Simulation summary

When BaSrPb (P4/nmm) is calculated with r2SCAN, the density is 5.475 g/cm³, the mean distance to the nearest neighbour is 3.438 Å, the lattice constant a is 5.495 Å, the lattice constant c is 8.682 Å and the mean distance from the Sr site to its 4 nearest neighbours is 3.422 Å.
When PbZn₅Se₆ (P3m1) is calculated with r2SCAN, the density is 5.609 g/cm³, the mean distance to the nearest neighbour is 2.491 Å, the lattice constant a is 4.040 Å, the lattice constant c is 21.11 Å and the mean distance from the Se site to its first shell of neighbours is 2.464 Å.
We ran r2SCAN on Mg₂CdS₂Te (P3m1) and found that its density is 4.608 g/cm³, its mean distance to the nearest neighbour is 2.712 Å, its lattice constant a is 3.906 Å, its lattice constant c is 9.619 Å and its mean distance from the Cd site to its 6 nearest neighbours is 2.857 Å.
When CrPd₉Au₂ (I4/mmm) (I4/mmm order with 56% unlike pairs) is calculated with r2SCAN, the density is 12.66 g/cm³, the mean distance to the nearest neighbour is 2.760 Å, the lattice constant a is 5.574 Å and the lattice constant c is 23.71 Å.
We ran r2SCAN on Co₅NiSe₈ (F4̄3m) and found that its density is 6.939 g/cm³, its mean distance to the nearest neighbour is 2.291 Å, its lattice constant a is 9.806 Å and its mean distance from the Se site to its 4 nearest neighbours is 2.346 Å.
We ran PBEsol on HgTe (P6₄22) and found that its density is 8.857 g/cm³, its mean distance to the nearest neighbour is 2.849 Å, its lattice constant a is 4.572 Å, its lattice constant c is 10.20 Å and its mean distance from the Hg site to its 4 nearest neighbours is 2.849 Å. In the lab, HgTe (coloradoite, F-43m) shows a density of 8.07 g/cm³ (natural mineral).
We ran r2SCAN on LaAu₂Cu₂ (I4/mmm) and found that its density is 11.08 g/cm³, its mean distance to the nearest neighbour is 2.701 Å, its lattice constant a is 4.092 Å, its lattice constant c is 11.82 Å and its mean distance from the Cu site to its 8 nearest neighbours is 2.734 Å.
We ran PBEsol on PuZn₂ (P6/mmm) and found that its density is 11.76 g/cm³, its mean distance to the nearest neighbour is 2.732 Å, its lattice constant a is 4.649 Å, its lattice constant c is 2.828 Å and its mean distance from the Zn site to its 3 nearest neighbours is 2.684 Å. As measured, PuZn2 (Cu2Mg type, Fd-3m) has a density of 10.54 g/cm³ (X-ray density).
When Cd₅SnS₅Se (Cm) is calculated with r2SCAN, the density is 4.838 g/cm³, the mean distance to the nearest neighbour is 2.563 Å, the lattice constant a is 15.24 Å, the lattice constant b is 4.226 Å, the lattice constant c is 10.48 Å and the β of the conventional cell is 110.7 °.
When ZnSeO₄ (I4₁/a) is calculated with r2SCAN, the density is 4.726 g/cm³, the mean distance to the nearest neighbour is 1.716 Å, the lattice constant a is 4.442 Å and the mean distance from the Se site to its 4 nearest neighbours is 1.661 Å.
We ran r2SCAN+rVV10 on TiTeSe (P3̄m1) and found that its density is 5.637 g/cm³, its mean distance to the nearest neighbour is 2.641 Å, its lattice constant a is 3.662 Å, its lattice constant c is 25.81 Å and its mean distance from the Ti site to its 6 nearest neighbours is 2.663 Å. Experimentally, TiTeSe (CdI2 type, P-3m1) has a density of 5.79 g/cm³ (X-ray diffraction).
When SnMo3Se3Te5 (P3m1) is calculated with rev-vdW-DF2, the density is 7.205 g/cm³, the mean distance to the nearest neighbour is 2.777 Å, the lattice constant a is 3.424 Å, the lattice constant c is 29.09 Å and the mean distance from the Sn site to its 6 nearest neighbours is 3.278 Å.
When Ru₂Pt₇ (P3̄1m) is calculated with PBEsol, the density is 19.75 g/cm³, the mean distance to the nearest neighbour is 2.709 Å, the lattice constant a is 4.764 Å, the lattice constant c is 6.707 Å and the mean distance from the Ru site to its 12 nearest neighbours is 2.729 Å.
When Tl₃SeO₄F (I4/mcm) is calculated with r2SCAN, the density is 7.639 g/cm³, the mean distance to the nearest neighbour is 2.162 Å, the lattice constant a is 7.547 Å, the lattice constant c is 11.83 Å and the mean distance from the Tl site to its first shell of neighbours is 2.937 Å.
When Ni₂PdSn₂ (P3m1) is calculated with r2SCAN, the density is 9.391 g/cm³, the mean distance to the nearest neighbour is 2.546 Å, the lattice constant a is 4.228 Å, the lattice constant c is 5.268 Å and the mean distance from the Pd site to its 11 nearest neighbours is 2.782 Å.
When MnFe3Co2Pd4 (Pmm2) is calculated with r2SCAN, the density is 9.450 g/cm³, the mean distance to the nearest neighbour is 2.587 Å, the lattice constant a is 2.688 Å, the lattice constant b is 3.755 Å, the lattice constant c is 13.33 Å and the mean distance from the Pd site to its 12 nearest neighbours is 2.682 Å.
We ran r2SCAN on Sc₂C₂N₄O (C2/c) and found that its density is 3.362 g/cm³, its mean distance to the nearest neighbour is 1.535 Å, its lattice constant a is 12.30 Å, its lattice constant b is 5.547 Å, its lattice constant c is 5.531 Å and its β of the conventional cell is 103.2 °.
We ran r2SCAN on CsCl-type RhIn (Pm3̄m) (+0.5% biaxial strain in the (110) plane) and found that its density is 10.89 g/cm³, its mean distance to the nearest neighbour is 2.773 Å, its shortest distance from Rh to its first shell of neighbours is 2.773 Å, its longest distance from Rh to its first shell of neighbours is 2.793 Å and its strain normal to the (110) plane is -0.576 %.
When SrAg₂Se₂ (C2/c) is calculated with HSE06, the density is 5.815 g/cm³, the mean distance to the nearest neighbour is 2.717 Å, the lattice constant a is 4.913 Å, the lattice constant b is 16.48 Å, the lattice constant c is 6.513 Å and the β of the conventional cell is 92.62 °.
We ran HSE06 on CsTaO₃ (Pm3̄m) and found that its density is 8.732 g/cm³, its mean distance to the nearest neighbour is 2.219 Å, its lattice constant a is 4.098 Å and its mean distance from the Cs site to its 12 nearest neighbours is 2.898 Å.
We ran r2SCAN on Sr₄Au₂O (P2₁/m) and found that its density is 5.654 g/cm³, its mean distance to the nearest neighbour is 2.592 Å, its lattice constant a is 7.218 Å, its lattice constant b is 7.514 Å, its lattice constant c is 8.614 Å and its β of the conventional cell is 107.1 °.
We ran PBEsol on Zn₂Pb₃SnS₆ (P3m1) and found that its density is 6.715 g/cm³, its mean distance to the nearest neighbour is 2.713 Å, its lattice constant a is 3.916 Å, its lattice constant c is 19.80 Å and its mean distance from the Zn site to its 6 nearest neighbours is 2.633 Å.
When Au₂AlBSe₄ (I4̄) is calculated with HSE06, the density is 7.240 g/cm³, the mean distance to the nearest neighbour is 2.251 Å, the lattice constant a is 5.728 Å, the lattice constant c is 10.45 Å and the mean distance from the Au site to its 4 nearest neighbours is 2.612 Å.
We ran r2SCAN on Hf₂ScN (R3m) and found that its density is 9.808 g/cm³, its mean distance to the nearest neighbour is 2.490 Å, its lattice constant a is 3.226 Å, its lattice constant c is 23.44 Å and its mean distance from the Sc site to its 12 nearest neighbours is 3.233 Å.
We ran PBEsol on LiBiO3 (R3c) and found that its density is 7.531 g/cm³, its mean distance to the nearest neighbour is 2.027 Å, its lattice constant a is 5.324 Å, its lattice constant c is 14.23 Å and its mean distance from the Bi site to its 6 nearest neighbours is 2.126 Å.
We ran r2SCAN on FePt₂ (I4₁/amd) (spins alternating (110) planes) and found that its density is 16.99 g/cm³ and its mean distance to the nearest neighbour is 2.708 Å.
When CaMgAg₃AuIn₂ (R3m) (R3m order with 17% unlike pairs) is calculated with PBEsol, the density is 8.554 g/cm³, the mean distance to the nearest neighbour is 2.836 Å, the lattice constant a is 4.767 Å and the lattice constant c is 48.21 Å.
When Mg₂MoO₄ (C2/c) is calculated with r2SCAN, the density is 3.100 g/cm³, the mean distance to the nearest neighbour is 1.927 Å, the lattice constant a is 8.841 Å, the lattice constant b is 9.673 Å, the lattice constant c is 5.293 Å and the β of the conventional cell is 99.19 °.
When TaW₃S₇Te (P3m1) is calculated with r2SCAN+D3(BJ), the density is 7.843 g/cm³, the mean distance to the nearest neighbour is 2.448 Å, the lattice constant a is 3.247 Å, the lattice constant c is 25.14 Å and the mean distance from the Ta site to its 6 nearest neighbours is 2.448 Å.
We ran PBEsol on V2Al (Fmmm) and found that its density is 5.237 g/cm³, its mean distance to the nearest neighbour is 2.550 Å, its lattice constant a is 3.122 Å, its lattice constant b is 4.172 Å, its lattice constant c is 12.55 Å and its shortest distance from V to another atom is 2.523 Å.
When Hf₂V₂C₃N (R3̄m) is calculated with r2SCAN, the density is 10.04 g/cm³, the mean distance to the nearest neighbour is 2.170 Å, the lattice constant a is 3.140 Å, the lattice constant c is 29.58 Å and the mean distance from the Hf site to its 6 nearest neighbours is 2.244 Å.
When Ag₂CuAsS₄ (Aem2) is calculated with r2SCAN, the density is 4.758 g/cm³, the mean distance to the nearest neighbour is 2.287 Å, the lattice constant a is 7.849 Å, the lattice constant b is 8.453 Å and the lattice constant c is 10.15 Å.